Computed values

We ran HSE06 + spin-orbit coupling on holes in La2Ti2SiO9 (C2/m) and found that its (S²σ/τ)_max at T = 300 K is 8.5 ×10¹⁰ W/(m K² s), its (S²σ/τ)_max at T = 600 K is 12 ×10¹⁰ W/(m K² s) and its (S²σ/τ)_max at T = 900 K is 14 ×10¹⁰ W/(m K² s).
We ran HSE06 + spin-orbit coupling on electron carriers in MgBa3Ge2 (No. 72) and found that its peak τ-scaled power factor σS²/τ at 300 K under the constraint abs(S) ≥ 100 μV K⁻¹ is 2.8 ×10¹⁰ W/(m K² s) and its peak τ-scaled power factor σS²/τ at 600 K under the constraint abs(S) ≥ 100 μV K⁻¹ is 24 ×10¹⁰ W/(m K² s).
We ran r2SCAN + spin-orbit coupling on hole carriers in BiGeTe3 (No. 162) (remark: The undoped crystal's own electrons and holes change the coefficient by 10 μV/K or more up to 10¹⁸ per cm³ at 300 K, up to 10¹⁹ at 600 K and up to 10²⁰ at 900 K, and the second set's often at heavier doping and lower temperature too. Those values, of which some even have their sign reversed, hang on the gap, and on giving electrons and holes the same relaxation time. r2SCAN usually makes a gap too narrow. HSE06 gives these bands a gap of 0.08 eV) and found that its peak τ-scaled power factor σS²/τ at 300 K under the constraint abs(S) ≥ 100 μV K⁻¹ is 7.5 ×10¹⁰ W/(m K² s) and its peak τ-scaled power factor σS²/τ at 600 K under the constraint abs(S) ≥ 100 μV K⁻¹ is 23 ×10¹⁰ W/(m K² s).
When holes in PtSnSe4 (C2/m) is calculated with r2SCAN + spin-orbit coupling (remark: The undoped crystal's own electrons and holes change the coefficient by 10 μV/K or more up to 10¹⁹ per cm³ at 900 K, and the second set's often at heavier doping and lower temperature too. Those values hang on the gap, and on giving electrons and holes the same relaxation time. r2SCAN usually makes a gap too narrow. HSE06 gives these bands a gap of 0.99 eV), the (S²σ/τ)_max at T = 300 K is 3.7 ×10¹⁰ W/(m K² s), the (S²σ/τ)_max at T = 600 K is 11 ×10¹⁰ W/(m K² s) and the (S²σ/τ)_max at T = 900 K is 21 ×10¹⁰ W/(m K² s).